Computed values

r²SCAN gives the Co-Ir compound Co<sub>5</sub>Ir (P4/mmm) ((001)-plane biaxial strain: -1.5%) a net magnetic moment of 1.66 μB/atom.
HSE gives UV2 (Fd-3m) (+4.5% uniaxial strain along [001]) a volume of 16.0 Å³/atom.